(100)-oriented orthorhombic HfTiN surface (#65), film 3.5 angstroms in thickness | DFT-PBEsol | surface formation energy 2.29 J m-2
(100)-oriented orthorhombic WVO$_{4}$ surface (#65), film 6.6 angstroms in thickness | DFT-PBE | surface formation energy 0.73 J m-2
(0001)-oriented hexagonal Ge surface (#194), film 12.4 angstroms in thickness | PET-OMAD-S (machine-learned potential) | surface formation energy 0.39 J m-2; vs experiment: Ge (Fd-3m): surface energy 1.06 J/m² ({111} implied)
(001)-oriented orthorhombic Co$_{2}$NiSi$_{6}$ surface (#71), film 11.2 angstroms in thickness | MACE-MPA-0 (machine-learned potential) | surface formation energy 1.52 J m-2
(001)-oriented monoclinic TiGeSi surface (#15), film 6.5 angstroms in thickness | DFT-PBEsol | surface formation energy 1.93 J m-2
TiNbAl6 (C2/m), (010) surface, 5.8 Å film | PET-OMAD-S (machine-learned potential) | surface formation energy 1.98 J m-2
Al (Fm-3m), (001) surface, 12.1 Å film | DFT-r2SCAN | surface formation energy 1.10 J m-2; vs experiment: Al (fcc, Fm-3m): mean surface energy 1.169 J/m² (polycrystal, ultrasonic measurement)
Fe4Ni (C2/m), (100) surface, 11.6 Å film | MACE-MPA-0 (machine-learned potential) | surface formation energy 2.75 J m-2
Mn2ZnAl (P4/mmm), (110) surface, 5.8 Å film | DFT-PBEsol | surface formation energy 2.04 J m-2
(110)-oriented TiN surface, film 10.5 angstroms in thickness | DFT-PBE | surface formation energy 2.64 J m-2
(010)-oriented orthorhombic W$_{2}$MoGe$_{2}$Si$_{4}$ surface (#44), film 4.9 angstroms in thickness | SevenNet-l3i5 (machine-learned potential) | surface formation energy 2.02 J m-2
PtNiGe (I-4m2), (100) surface, 5.8 Å film | DFT-PBE | surface formation energy 1.23 J m-2